an adsorbed antimony cluster of 2 atoms on clean AlN(10-10) (lowest-energy structure found, unreacted with the surface) was studied in HSE06+D3(BJ)//r²SCAN+rVV10 (remark: the same calculation in r2SCAN+rVV10 missed its lab check), where its Eb/n relative to isolated adatoms (positive = attractive) equals 0.77 eV, its single-atom removal energy, referenced to an isolated adatom on the surface equals 1.54 eV and its E_bind per atom, free-atom reference (positive = stable) equals 3.31 eV.